Calculated properties

| formula | case | functional | remark | result |
|---|---|---|---|---|
| chd* → cyclo[CH2CHCHCHCHCH]* + H* over ruthenium (0001) precovered with 11.8 fluorine atoms per nm² | 1.02 nm² cell, chd: 1,3-cyclohexadiene | r²SCAN+rVV10//rev-vdW-DF2 | the same calculation in rev-vdW-DF2 missed its lab check on clean surfaces' barriers; the barrier may be too low, as DFT didn't follow the whole path; any barrier to entering the layer is left out | ETS relative to the gas-phase reactant -0.56 eV |
| dissociation of adsorbed AlH(CH3)2 into adsorbed Al(CH3)2 and H on CH3-precovered Al/Ni-terminated NiAl(110) (7.5 CH3/nm²) | 0.94 nm² cell | RPBE//rev-vdW-DF2 | the layer has a lower arrangement that the search missed; counts from the reactant's rearranged layer; the top may be too high, as its layer is in a higher form than the reactant's | ETS relative to the gas-phase reactant 0.60 eV; change in transition-state energy from the clean surface, with both energies relative to the gas 1.60 eV |
| reaction CO* → C* + O* on Si-terminated NiSi2(111) precovered with 7.8 CO per nm² | 1.15 nm² cell | RPBE//rev-vdW-DF2 | the layer has a lower arrangement that the search missed; the surface itself rearranges; the layer is metastable | ETS relative to the gas-phase reactant 1.79 eV; change in transition-state energy from the clean surface, with both energies relative to the gas 0.02 eV |
| HCOOH* → HCOO* + H* on Mo(110) precovered with 1.7 (CH3)3CN/nm² | 1.75 nm² cell | rev-vdW-DF2 | this method missed its lab check on clean surfaces' barriers; any barrier to entering the layer is left out; further bonds break past the saddle | ETS relative to the gas-phase reactant -1.29 eV |
| splitting of SiH3N(CH3)2* into N(CH3)2* and SiH3* on the silicon-terminated (110) face of Mo3Si already carrying 17.7 adsorbed molybdenum atoms per square nanometer | 1.35 nm² cell | rev-vdW-DF2 | this method missed its lab check on clean surfaces' barriers; further bonds break past the saddle | ETS relative to the gas-phase reactant -3.34 eV; change in transition-state energy from the clean surface, with both energies relative to the gas -2.62 eV |
| the reaction HCOOH* → COOH* + H* on Rh(111) precovered with 3.0 PF3 per nm² | 1.01 nm² cell | optB88-vdW//rev-vdW-DF2 | the same calculation in rev-vdW-DF2 missed its lab check on clean surfaces' barriers; any barrier to entering the layer is left out | ETS relative to the gas-phase reactant -0.42 eV |
| Ti(CH3)Cl3* → TiCl3* + CH3* step on Al-terminated Al3Ti(110) already holding 5.7 C2H5* per nm² | 1.4 nm² cell | r²SCAN+rVV10//rev-vdW-DF2 | the same calculation in rev-vdW-DF2 missed its lab check on clean surfaces' barriers; the program warned about an electronic state; the layer rearranges into a higher form than its reference, and a lower one may exist; a lower path may have been missed; only an estimate, as no saddle converged | ETS relative to the gas-phase reactant 1.35 eV |
| dissociation of adsorbed SiH3CH3 into adsorbed SiH2CH3 and H on Br-covered, Si-terminated tetragonal WSi2(112) (6.4 Br nm⁻²) | 1.24 nm² cell | r²SCAN+rVV10//rev-vdW-DF2 | the same calculation in rev-vdW-DF2 missed its lab check on clean surfaces' barriers; the layer has a lower arrangement that the search missed; the surface itself rearranges | ETS relative to the gas-phase reactant 0.44 eV |